DFT results

formula & space group & system & theory & remark & result \\
\hline
Ru(0001), with a quarter layer of O in hcp hollows (2×2) & - & C atom (in C11H13Hf; bonded to H, 2 C and Hf; one of 10 alike) of reacted HfCp2Me2 (split into C11H13Hf (on O) and CH3 (on Ru)), coverage 0.99 per nm² & PBEsol ΔSCF on r2SCAN+rVV10 geometries & not checked against measurements; other products may be lower & core-level C 1s binding-energy shift (relative to C bonded to H, 2 C and Hf in gaseous HfCp2Me2, after adding the adsorbate-free surface's work function) -0.24 eV \\
Ni at the Σ3 (112)[1-10] symmetric tilt grain boundary (coherent twin) in bcc Mo & - & substitutional solute on the Mo site, 1.37 atoms nm⁻² & PBEsol + Landauer transport & the same calculation in r2SCAN missed its lab check on pure metals' clean boundaries; may not be converged & specific resistance added to the clean boundary's 0.039 fΩ m²; specific resistance 0.688 fΩ m²; mean electron reflection probability 46.0 %; Landauer conductance per area 0.6695 ×10¹⁵ S/m² \\
clean W(110) & - & Si atom (in H7NSi3; bonded to 2 H and N, and to 2 W of the surface; Si-N 1.83 Å, Si-surface W 2.51 to 2.70 Å) of reacted trisilylamine (split into H8NSi3 (on W) and H (on W)), areal coverage of 0.88 per square nanometer & PBEsol ΔSCF on r2SCAN+rVV10 geometries & not checked against measurements; other products may be lower & core-level Si 2p3/2 binding-energy shift (relative to Si bonded to 3 H and N in gaseous SiH3(NSi2H6), after adding the adsorbate-free surface's work function) -2.04 eV \\
orthorhombic disilicon dinitride oxide (Si2N2O) & Cmc2_1 & N–N complex (N_{O}–N_{O}), charge +2, C1 but nearly Cs symmetry, local vibrational mode: the 2nd highest of 2, in a phonon gap & DFT-r2SCAN & its lab check passed, but had no case like this & isotope shift of the harmonic wavenumber (¹⁵N in place of ¹⁴N at both of the defect's N) -25.6 cm-1 \\
MoF5 adspecies on the Si termination of Mo3Si(110) & - & - & RPBE//rev-vdW-DF2 & the same calculation in rev-vdW-DF2 missed its lab check on binding energies; some starts fell apart, so it may be short-lived & harmonic free energy of adsorption at 10 Pa (200 °C) 0.05 eV; harmonic free energy of adsorption at 10 Pa (300 °C) 0.36 eV; harmonic free energy of adsorption at 10 Pa (400 °C) 0.66 eV \\
gas-phase reaction InCl2(NHiPr) → InCl2 + NHiPr & - & - & CCSD(T)//PBE0-D3(BJ) & not checked against measurements & bond dissociation enthalpy at 298 K 270.2 kJ/mol \\
w-Al0.67Sc0.33N:Ga with Ga at 16.7% of cation sites & - & (0001) film, +2% epitaxial strain, one Al24Sc16Ga8N48 SQS supercell & r2SCAN+rVV10 & - & effective coordination number of N 3.8; mean bond length of N 1.971 Å \\
InGaZnO4 (amorphous, low density, 5.53 g/cm³) & - & Ga atom (bonded to 4 O; 3.61 Å from the defect) at interstitial H (charge -1; as a hydroxyl; nearest metals Zn at 2.4 Å, Zn at 2.6 Å, In at 2.8 Å, Zn at 3.2 Å and In at 3.3 Å) & HSE06 on r2SCAN geometries & such values missed their lab check; a learned potential made the glass; metals trap two of the electrons, and in HSE06 such forms are almost never as stable as charge +1 & quadrupole coupling C_Q of ⁷¹Ga -25.3 MHz \\
cubic Pt3Al & - & crystal structure from r2SCAN & HSE06 + Boltzmann transport with a constant relaxation time & the same calculation in r2SCAN missed its lab check on Hall coefficients for a constant mean free path; the lattice has imaginary phonons at 295 K in one or more functionals & ordinary weak-field Hall coefficient at 295 K (negative if electron-like) 1.85 ×10⁻¹⁰ m³/C \\
amorphous oxide of Ga and Zn in the atomic ratio 1:1 & - & interstitial H (charge 0; with a neutral H atom or a hole on O) & HSE06 on r2SCAN geometries & not checked against measurements; a learned potential made the glass; such forms are almost never the stable ones; some sites aren't minima in HSE06; some sites ionize in HSE06 & standard deviation of the whole ESR pattern from In, Ga and H hyperfine splittings (mean over 8 sites) 16.6 mT; standard deviation of the whole ESR pattern from In, Ga and H hyperfine splittings (lowest of 8 sites) 14.6 mT; standard deviation of the whole ESR pattern from In, Ga and H hyperfine splittings (highest of 8 sites) 20.4 mT; scatter (1σ) of the standard deviation of the whole ESR pattern from In, Ga and H hyperfine splittings (over 8 sites) 1.8 mT \\
third intermediate in the aqueous cleavage of the Si-O bond of SiF2-O in the ring SiF2O(SiH2O)4 (a cluster model of SiO2) by HF2⁻ & - & 3 further explicit waters, etchant at 1 mol/L, associative path; at this point: adduct & ωB97M-V/SMD//B3LYP-D4 & - & Si-O Wiberg bond order (bond to the leaving group) 0.37; intrinsic atomic orbital charge on the central Si 1.96 e; intrinsic atomic orbital charge on the leaving O -0.85 e \\
gaseous CrBr3⁺ & - & triplet, cation of: chromium tribromide & ωB97M-V//ωB97X-D3(BJ) & a ground state's spin is unsure; spin-contaminated & electronic energy of the quintet relative to the triplet 0.13 eV \\